{"compound": "trigonal Ho2 O2 S1", "space_group": "P-3m1", "method": "Boltzmann equation in r2SCAN+rVV10", "relative coherence contribution to the lattice thermal conductivity at 300 K (BTE, r2SCAN) [%]": 0.44, "κ_L anisotropy (max/min) at 300 K from the r²SCAN phonon BTE": 1.49, "lattice thermal conductivity along the least conductive direction at 300 K (BTE, r2SCAN) [W/m·K]": 13.43, "average phonon linewidth-to-frequency ratio at 300 K from the Boltzmann transport equation with r2SCAN [%]": 0.97, "average lattice thermal conductivity at 300 K (r2SCAN+rVV10) [W/m·K]": 17.85}
{"compound": "Sc6Fe2In", "space_group": "Immm", "method": "DFT-r2SCAN", "ratio of the second-largest to the largest principal plasma energy": 0.89, "solar-weighted absorptance of a planar surface [%]": 45, "visible light transmittance of a film 10 nm thick [%]": 26.2, "quasi-static Q_LSPR (−ε_1/ε_2) at 555 nm": 0.08, "R(555 nm) [%]": 52, "reflectance difference between polarizations at 555 nm [points]": 5}
{"compound": "CsAuSiS3", "space_group": "C2/m", "method": "DFT-HSE06", "calculated bandgap [eV]": 2.85}
{"compound": "trigonal O6 Sn1 Ti2", "space_group": "P-31m", "method": "DFT-r2SCAN", "lattice thermal conductivity along the a axis at 300 K from the Boltzmann transport equation with r2SCAN [W/m·K]": 7.89, "lattice contribution to the thermal conductivity along b at 300 K (Boltzmann transport, r2SCAN meta-GGA) [W/m·K]": 7.89, "r2SCAN BTE lattice thermal conductivity along c at 300 K [W/m·K]": 7.65, "phonon MFP at 50% of cumulative κ_L at 300 K from the Boltzmann transport equation with r2SCAN [nm]": 84.9, "directionally averaged lattice thermal conductivity κ_l at 300 K for a monoisotopic composition (Peierls–Boltzmann equation, r2SCAN) [W/m·K]": 7.86, "4-phonon to total scattering rate ratio for heat-carrying modes (phonon BTE, r2SCAN, 300 K) [%]": 13.5}
{"compound": "Ga2GeTe", "space_group": "P-4m2", "system": "wavelength: 248", "method": "DFT-HSE06", "refractive index n at 248 nm from the HSE06 band structure": 2.64, "Δn at 248 nm (HSE06 bands)": 0.094}
{"compound": "trigonal Cu1 Rh2 Y3", "space_group": "P-3m1", "method": "DFT-r2SCAN", "V/N [Å³/atom]": 20.2}
{"compound": "cubic Mg1 Na2 Tl1", "space_group": "F-43m", "method": "r2SCAN, for the best-conducting or the mean polarisation", "remark": "above a zero of ε1 at 1.20 eV that is too damped to count", "ħω_p of the lowest plasmon (most conductive polarisation or polarisation average) [eV]": 9.27}
{"compound": "trigonal Al2 F9 In1", "space_group": "P321", "method": "DD-RSH-CAM with spin-orbit coupling", "calculated bandgap [eV]": 12.61}
{"compound": "cubic Dy1 Ga3(221)", "space_group": "Pm-3m", "method": "DFT-r2SCAN", "work function [eV]": 3.80}
{"compound": "Nd4Cu2O7", "space_group": "C2/m", "method": "r2SCAN+U", "calculated density [g cm⁻³]": 7.03, "energy above the convex hull of competing phases [meV per atom]": 24}
{"compound": "tetragonal Hg4 Mg1 Te5", "space_group": "I-4", "method": "DFT-HSE06", "calculated bandgap [eV]": 0.57}
{"compound": "monoclinic Cd1 H4 O4 P2", "space_group": "C2/c", "method": "r2SCAN+D4", "enthalpy of formation [eV/atom]": -1.20}
{"compound": "trigonal Mn3 Nb6 O11", "space_group": "P-3m1", "method": "r2SCAN+U, with HSE06's ε∞", "frequency of the highest optical mode at the Γ point (LO–TO splitting included) [cm⁻¹]": 689, "refractive index for light polarised along the slowest principal axis": 2.70}
{"compound": "hexagonal As2 Pt1 Th2", "space_group": "P63/mmc", "method": "rev-vdW-DF2", "calculated bandgap [eV]": 0.00}
{"compound": "trigonal Se1 Sn3 Te2", "space_group": "P-3m1", "method": "DFT-r2SCAN", "total magnetic moment per atom [Bohr magnetons per atom]": 0.00}
{"compound": "Na3Ag4Sb4", "space_group": "Immm", "system": "(101) surface", "method": "r2SCAN+rVV10", "work function [eV]": 3.45}
{"compound": "orthorhombic Ge2 Th1", "space_group": "Cmmm", "method": "phonons alone in PBEsol, at 300 K", "electron MFP at 300 K [nm]": 6.9}
{"compound": "Hg3CdSe4", "space_group": "Pmn21", "method": "r2SCAN+rVV10", "bulk elastic modulus [GPa]": 52}
{"compound": "orthorhombic C2 Nb4 Si1", "space_group": "Cmcm", "method": "linear response in PBEsol", "λ_ep": 0.40}
{"compound": "orthorhombic S2 Se1 Y2", "space_group": "Immm", "method": "vdW-DF-cx", "enthalpy of formation [eV/atom]": -2.10}
{"compound": "hexagonal Ag3 Ba1 Cd2(10-10)", "space_group": "P6/mmm", "method": "DFT-r2SCAN", "surface energy σ [J/m²]": 0.65}
{"compound": "monoclinic F1 Li2 Ni1 O2", "space_group": "C2/m", "method": "r2SCAN+U", "calculated density [g cm⁻³]": 4.14, "energy above the convex hull of competing phases [meV per atom]": 8}
{"compound": "trigonal Ca1 Ge4 O9", "space_group": "P321", "method": "DFT-HSE06", "calculated bandgap [eV]": 5.13}
{"compound": "tetragonal Al3 Au1 Nb2", "space_group": "P4/mmm", "method": "r2SCAN, from the optical spectrum", "plasma frequency of the conduction electrons [eV]": 4.47}